## MgIrAgIn [F-43m], (110)-oriented surface, 9.1 Å thin film
DFT (LDA) results
calculated band gap: 0.00 eV

## VCuGa2 [P4/mmm], neutral V-on-Cu antisite, 32-atom cell, from the pure elements
r²SCAN+SOC results
formation energy: 0.40 eV

## Al5In2GaSb4As4 [P1]
SevenNet-l3i5+D3(BJ) (machine-learned potential) results
formation energy: -0.03 eV/atom

## Sr<sub>2</sub>ZnGa<sub>4</sub>Al<sub>3</sub> [P-4m2], neutral antisite aluminum on the gallium sublattice (Al<sub>Ga</sub>) (site 1 of 3), supercell size: 30 atoms, reference: pure elements
MACE-MPA-0 (machine-learned potential) results
formation energy: 0.24 eV

## Hf<sub>3</sub>Fe<sub>2</sub>Ni [P4/mmm], substitutional cobalt on the nickel site (Co<sub>Ni</sub>), sublattice concentration 1/4
DFT (r2SCAN) results
density of states within about 0.4 eV of the Fermi level: 0.685 states/eV per atom

## Hf<sub>2</sub>ZrSn<sub>2</sub>S<sub>10</sub> [Cm]
GAM results
calculated band gap: 0.75 eV

## YRh<sub>4</sub>Ge<sub>2</sub> [P4<sub>2</sub>/mnm], (001)-oriented surface, 7.7 Å thin film
hybrid DFT (HSE06) results
calculated band gap: 0.00 eV

## LiH<sub>2</sub>OCl [Pmma], substitutional selenium on the chlorine site (Se<sub>Cl</sub>), sublattice concentration 1/8
DSH results
remark: doubtful
calculated widest gap near the Fermi level: 4.058 eV

## thortveitite-type indium pyrosilicate, substitutional boron on the silicon site (B<sub>Si</sub>), sublattice concentration 1/8
DD-RSH-CAM results
calculated widest gap near the Fermi level: 5.540 eV
calculated gap between filled and empty levels: 5.540 eV
net spin moment of the cell: 1 μB
largest spin moment on one atom: 0.746 μB

## In<sub>2</sub>Ga<sub>4</sub>PAs<sub>5</sub> [P3m1]
hybrid DFT (HSE06) results
calculated widest gap near the Fermi level: 0.783 eV
calculated gap between filled and empty levels: 0.783 eV

## CuAl2-type iron distannide
DFT (PBEsol) results
remark: not the ground state
density of states within about 0.4 eV of the Fermi level: 0.642 states/eV per atom
spin polarisation near the Fermi level: -32.86 %
largest spin moment on one atom: 1.511 μB
experiment: ordered moment 1.64 μB (C16 (CuAl2 type), for Fe, 5 K)

## SrIrNiZn [R3m], (11-20)-oriented surface, 8.4 Å thin film
DFT (r2SCAN) results
work function: 3.81 eV

## Pd<sub>3</sub>Ni [P6<sub>3</sub>/mmc], (0001)-oriented surface, 6.6 Å thin film
DFT (r2SCAN) results
work function: 5.06 eV

## MgP<sub>2</sub> [Cmce], substitutional lead on the phosphorus site (Pb<sub>P</sub>) (3-fold site), sublattice concentration 1/48
optB86b-vdW results
remark: doubtful: it includes the strain energy of another functional's geometry
substitution energy: 2.27 eV

## Zn<sub>7</sub>Se<sub>5</sub>Te<sub>2</sub> [R3m], neutral native selenium interstitial (Se<sub>i</sub>), 42-atom supercell
hybrid DFT (HSE06) results
calculated widest gap near the Fermi level: 1.539 eV
calculated gap between filled and empty levels: 1.539 eV

## HNiOF [R3m], substitutional palladium on the nickel site (Pd<sub>Ni</sub>), sublattice concentration 1/7
PBEsol+SOC results
remark: doubtful: the run may have ended in a false, metastable or unconverged electronic or spin state
net spin moment of the cell: 9.994 μB

## Pd<sub>2</sub>Ni [I4/mmm], neutral nickel vacancy (V<sub>Ni</sub>), supercell of 27 atoms, under palladium-rich conditions
SevenNet-0 (machine-learned potential) results
formation energy: 0.60 eV

## dinickel boride (Ni<sub>2</sub>B) [Pnma], (001)-oriented surface, 6.2 Å thin film
HSE12 results
density of states within about 0.2 eV of the Fermi level: 0.254 states/eV per atom

## WMo3S6Te2 [P3m1], Fe substituting for Mo (site 3 of 3), 16.7% Fe
r²SCAN+rVV10 results
calculated gap between filled and empty levels: 0.000 eV

## Pb<sub>4</sub>O<sub>2</sub>SBr<sub>2</sub> [C2/m], freestanding sheet, thickness of 2 layers
rVV10 results
hole mass (harmonic mean over directions): 1.200 m_e

## zinc tin trioxide (ZnSnO<sub>3</sub>) [Pnc2], (010)-oriented surface, 11.7 Å thin film
HISS results
electron affinity: 3.97 eV

## Bi<sub>3</sub>Se<sub>4</sub> [R-3m], substitutional gallium on the bismuth site (Ga<sub>Bi</sub>) (site 2 of 2), sublattice concentration 1/12
vdW-DF2 results
remark: doubtful: it includes the strain energy of another functional's geometry
substitution energy: -1.05 eV

## LaYSeS [R3m], neutral sulfur vacancy (V<sub>S</sub>), supercell size: 28 atoms, reference: pure elements
DFT (PBEsol) results
formation energy: 4.81 eV

## Ti<sub>2</sub>Sn<sub>3</sub>S<sub>8</sub>Se<sub>2</sub> [P3m1]
r²SCAN+D3(BJ) results
calculated widest gap near the Fermi level: 0.257 eV
calculated gap between filled and empty levels: 0.257 eV

## CsTlK2S2 [Pmn21]
DFT (PBEsol) results
electron effective mass: 0.69 m_e

## Ga<sub>4</sub>SnSb<sub>2</sub>S [Fmm2]
PBE0 results
volume: 27.1 Å³/atom

## ordered Sc<sub>3</sub>Ga<sub>0.5</sub>Al<sub>0.5</sub> [Amm2]
DFT (PBEsol) results
density of states within about 0.4 eV of the Fermi level: 1.332 states/eV per atom

## Mn<sub>2</sub>Ge [P-62m], (10-10)-oriented surface, 11.1 Å thin film
DFT (r2SCAN) results
work function: 4.15 eV

## InZnVF<sub>6</sub> [P312], (11-20)-oriented surface, 5.3 Å thin film
DFT (PBEsol) results
ionization potential: 4.31 eV

## WCo8 [I4/mmm]
DFT (PBEsol) results
volume: 10.8 Å³/atom

## Zr5Rh4Cu [P4/mmm], (110) surface, 7.0 Å film
r²SCAN+SOC results
remark: doubtful: it includes the strain energy of another functional's geometry
surface energy: 1.56 J/m2

## ZrNbCN [Pmm2], neutral zirconium vacancy (V<sub>Zr</sub>) (next to 4 C and 2 N), 32-atom supercell
DFT (r2SCAN) results
density of states within about 0.4 eV of the Fermi level: 0.292 states/eV per atom